Q: What does ωB97X-D3(BJ) give for the gas-phase oxidative addition Ir(Me-amd)(CO) + CH3CH2I → Ir(Me-amd)(C2H5)I(CO) (Me-amd: N,N'-dimethylacetamidinate)?
A: The reaction entropy at 298 K and 1 bar is -193.9 J/(mol K) and the zero-point contribution to the reaction enthalpy is 5.0 kJ/mol.

Task: estimate the ωB97X-D3(BJ) result for the gas-phase oxidative addition NbHCp2 + SiH2Cl2 → NbH2(SiHCl2)Cp2.
Answer: reaction entropy at 298 K and 1 bar -201.0 J/(mol K) and zero-point contribution to the reaction enthalpy 12.1 kJ/mol